First-principles data

Crystal; Space group; Theory; Elastic tensor component C11 [GPa]; Elastic tensor component C12 [GPa]; Elastic tensor component C13 [GPa]; Elastic tensor component C33 [GPa]; Elastic tensor component C44 [GPa]; Elastic tensor component C66 [GPa]
Ca1 Cu1 Ru1 Si2; I-4m2; r2SCAN meta-GGA; 189; 67.4; 87.2; 180; 78.1; 64.0